Within r2SCAN, InHfIr2 (space group #139) is found to have an occupation n_5p per In atom of 2.3 and an occupied In 5p band center relative to the Fermi level of -4.16 eV.
BiMnRb (space group #129) was studied in r2SCAN+rVV10, where its occupation n_4p per Rb atom equals 6.0, its centre of gravity of the occupied Rb 4p states with respect to the top of the valence band equals -12.25 eV, its occupation n_3d per Mn atom equals 5.4, its centre of gravity of the occupied Mn 3d states with respect to the top of the valence band equals -3.33 eV, its occupation n_6s per Bi atom equals 1.8 and its centre of gravity of the occupied Bi 6s states with respect to the top of the valence band equals -10.35 eV.
Ga2AgPd2Sc (space group #164) was studied in r2SCAN, where its occupation n_4s per Ga atom equals 1.3, its occupied Ga 4s band center relative to the Fermi level equals -6.81 eV, its occupation n_4p per Ga atom equals 2.4 and its occupied Ga 4p band center relative to the Fermi level equals -3.23 eV.
Within r2SCAN, YPtZn (space group P-62m) is found to have an occupation n_4d per Y atom of 2.2, an occupied Y 4d band center relative to the Fermi level of -2.82 eV, an occupation n_5d per Pt atom of 9.1, an occupied Pt 5d band center relative to the Fermi level of -3.59 eV, an occupation n_3d per Zn atom of 10 and an occupied Zn 3d band center relative to the Fermi level of -7.32 eV.
Within r2SCAN+rVV10, RbK2CdBr5 (space group I4/mcm) is found to have an occupation n_4p per Rb atom of 6.0, a centre of gravity of the occupied Rb 4p states with respect to the top of the valence band of -9.69 eV, an occupation n_3p per K atom of 6.0, a centre of gravity of the occupied K 3p states with respect to the top of the valence band of -12.46 eV, an occupation n_4d per Cd atom of 10 and a centre of gravity of the occupied Cd 4d states with respect to the top of the valence band of -7.74 eV.
Within r2SCAN, Ga2Pd3Y3 (space group #63) is found to have an occupation n_4p per Ga atom of 2.4 and an occupied Ga 4p band center relative to the Fermi level of -2.56 eV.
Ca2La2PdPt2 (space group C2/m) was studied in r2SCAN, where its occupation n_5d per La atom equals 2.2, its occupied La 5d band center relative to the Fermi level equals -2.39 eV, its occupation n_4f per La atom equals 0.2, its occupied La 4f band center relative to the Fermi level equals -2.61 eV, its occupation n_4d per Pd atom equals 9.3 and its occupied Pd 4d band center relative to the Fermi level equals -3.40 eV.
Within r2SCAN, Sc3Ni2CuZn3 (space group P-62m) is found to have an occupation n_3d per Sc atom of 2.1, an occupied Sc 3d band center relative to the Fermi level of -1.91 eV, an occupation n_3d per Ni atom of 8.9, an occupied Ni 3d band center relative to the Fermi level of -1.99 eV, an occupation n_3d per Cu atom of 9.8 and an occupied Cu 3d band center relative to the Fermi level of -3.39 eV.
Within r2SCAN, GaCo2Tm6 (space group #71) is found to have an occupation n_5d per Tm atom of 2.1, an occupied Tm 5d band center relative to the Fermi level of -1.61 eV, an occupation n_3d per Co atom of 8.0, an occupied Co 3d band center relative to the Fermi level of -1.63 eV, an occupation n_4s per Ga atom of 1.2 and an occupied Ga 4s band center relative to the Fermi level of -6.30 eV.
UMnMgO6 (space group #102) was studied in r2SCAN+U, where its occupation n_2p per O atom equals 4.8 and its centre of gravity of the occupied O 2p states with respect to the top of the valence band equals -2.51 eV.
Pd2Fe2La3Ge4 (space group #71) was studied in r2SCAN, where its occupation n_4d per Pd atom equals 9.3, its occupied Pd 4d band center relative to the Fermi level equals -3.36 eV, its occupation n_4s per Ge atom equals 1.4, its occupied Ge 4s band center relative to the Fermi level equals -8.76 eV, its occupation n_4p per Ge atom equals 3.1 and its occupied Ge 4p band center relative to the Fermi level equals -2.63 eV.
Mn2KCs3Cl8 (space group #164) was studied in r2SCAN+U+rVV10, where its occupation n_3p per Cl atom equals 5.7 and its centre of gravity of the occupied Cl 3p states with respect to the top of the valence band equals -1.72 eV.
Within r2SCAN+rVV10, Sn2CaN2 (space group #166) is found to have an occupation n_5s per Sn atom of 1.6, a centre of gravity of the occupied Sn 5s states with respect to the top of the valence band of -5.22 eV, an occupation n_5p per Sn atom of 1.6, a centre of gravity of the occupied Sn 5p states with respect to the top of the valence band of -2.67 eV, an occupation n_2p per N atom of 4.4 and a centre of gravity of the occupied N 2p states with respect to the top of the valence band of -2.90 eV.
C2H2Cl2N2PbS2 (space group P212121) was studied in r2SCAN+rVV10, where its occupation n_6s per Pb atom equals 2.0, its centre of gravity of the occupied Pb 6s states with respect to the top of the valence band equals -6.18 eV, its occupation n_6p per Pb atom equals 1.1, its centre of gravity of the occupied Pb 6p states with respect to the top of the valence band equals -2.83 eV, its occupation n_2p per C atom equals 2.4 and its centre of gravity of the occupied C 2p states with respect to the top of the valence band equals -5.64 eV.
Within r2SCAN, GaNbTa2 (space group #123) is found to have an occupation n_5d per Ta atom of 3.9, an occupied Ta 5d band center relative to the Fermi level of -2.10 eV, an occupation n_4d per Nb atom of 4.3, an occupied Nb 4d band center relative to the Fermi level of -1.99 eV, an occupation n_4s per Ga atom of 1.1 and an occupied Ga 4s band center relative to the Fermi level of -7.28 eV.
RhNiCa2Ge4 (space group #38) was studied in r2SCAN, where its occupation n_4p per Ge atom equals 3.0 and its occupied Ge 4p band center relative to the Fermi level equals -3.26 eV.
C8H8N2S (space group #2) was studied in r2SCAN+rVV10, where its occupation n_2p per C atom equals 2.8, its centre of gravity of the occupied C 2p states with respect to the top of the valence band equals -4.96 eV, its occupation n_1s per H atom equals 0.7, its centre of gravity of the occupied H 1s states with respect to the top of the valence band equals -5.38 eV, its occupation n_2p per N atom equals 3.5 and its centre of gravity of the occupied N 2p states with respect to the top of the valence band equals -3.83 eV.
scheelite-type silver pertechnetate was studied in r2SCAN, where its occupation n_4d per Ag atom equals 9.8, its centre of gravity of the occupied Ag 4d states with respect to the top of the valence band equals -0.97 eV, its occupation n_4d per Tc atom equals 4.2, its centre of gravity of the occupied Tc 4d states with respect to the top of the valence band equals -5.44 eV, its occupation n_2p per O atom equals 4.7 and its centre of gravity of the occupied O 2p states with respect to the top of the valence band equals -3.26 eV.
Within r2SCAN, SnZr3N (space group #63) is found to have an occupation n_4d per Zr atom of 2.9, an occupied Zr 4d band center relative to the Fermi level of -2.28 eV, an occupation n_5s per Sn atom of 1.3, an occupied Sn 5s band center relative to the Fermi level of -8.23 eV, an occupation n_5p per Sn atom of 3.0 and an occupied Sn 5p band center relative to the Fermi level of -2.94 eV.
Within r2SCAN, Al13Ru4 (space group #12) is found to have an occupation n_4d per Ru atom of 7.7, an occupied Ru 4d band center relative to the Fermi level of -2.72 eV, an occupation n_3p per Al atom of 2.1 and an occupied Al 3p band center relative to the Fermi level of -3.98 eV.
AlPtNiLa (space group #160) was studied in r2SCAN, where its occupation n_5d per La atom equals 2.1, its occupied La 5d band center relative to the Fermi level equals -2.58 eV, its occupation n_4f per La atom equals 0.2, its occupied La 4f band center relative to the Fermi level equals -2.00 eV, its occupation n_3d per Ni atom equals 8.9 and its occupied Ni 3d band center relative to the Fermi level equals -1.66 eV.
Within r2SCAN, GaIn4Zr5 (space group #123) is found to have an occupation n_4s per Ga atom of 1.1, an occupied Ga 4s band center relative to the Fermi level of -6.69 eV, an occupation n_4p per Ga atom of 2.2 and an occupied Ga 4p band center relative to the Fermi level of -2.64 eV.
Hg2K2CsBr7 (space group #139) was studied in r2SCAN+rVV10, where its occupation n_5p per Cs atom equals 6.0, its centre of gravity of the occupied Cs 5p states with respect to the top of the valence band equals -7.15 eV, its occupation n_3p per K atom equals 6.0, its centre of gravity of the occupied K 3p states with respect to the top of the valence band equals -12.83 eV, its occupation n_5d per Hg atom equals 10 and its centre of gravity of the occupied Hg 5d states with respect to the top of the valence band equals -6.04 eV.
Al2NiZr3C (space group #227) was studied in r2SCAN, where its occupation n_2p per C atom equals 3.3 and its occupied C 2p band center relative to the Fermi level equals -3.14 eV.